* monoclinic TlBiS (space group C2/m): MS1 electronic density of states near the Fermi level (within about 0.2 eV) 0.364 states/eV per atom